First-principles data

compound & space group & theory & result \\
\hline
tetragonal titanium boride Ti$_2$B & No. 140 & r2SCAN & formation enthalpy -0.43 eV atom⁻¹ \\
Pnma Fe3C(010) on R-3c Al2O3(01-12) & - & r²SCAN+rVV10 & minimum interfacial distance 1.96 Å; interface dipole Δ -0.0603 eV \\